With r2SCAN+rVV10, we obtain for Sc-doped antipolar orthorhombic Pbca HfO₂ with 12.5% Sc on the cation sites and 3.12% charge-compensating O vacancies on the O sites (coherent with the (111) plane of the polar phase at -2% biaxial strain, in its own most stable orientation, one SQS supercell (Hf₂₈Sc₄O₆₂)) a mean qB(Sc) of 2.12 e, a mean qB(Hf) of 2.72 e and a mean qB(O) of -1.36 e.
Calculations on polar orthorhombic (Pca21) Hf₀.₅Zr₀.₅O₂ with Sc on 12.5% of the cation sites and W on 6.25% of the cation sites (fully relaxed Hf₁₃Zr₁₃Sc₄W₂O₆₄ supercell, one special quasi-random structure) with r2SCAN+rVV10 yield a mean qB(Sc) of 2.14 e, a mean qB(Hf) of 2.73 e, a mean qB(Zr) of 2.69 e, a mean qB(W) of 3.13 e and a mean qB(O) of -1.33 e.
Calculations on tetragonal P42/nmc ZrO₂ co-doped with Sc on 6.25% of cation sites and Cl on 3.12% of anion sites (fully relaxed Zr₃₀Sc₂O₆₂Cl₂ supercell, one special quasi-random structure) with r2SCAN+rVV10 (remark: the tetragonal cell is distorted, and is tetragonal only on average) yield a mean qB(Sc) of 2.08 e, a mean qB(Zr) of 2.69 e, a mean qB(O) of -1.34 e and a mean qB(Cl) of -0.69 e.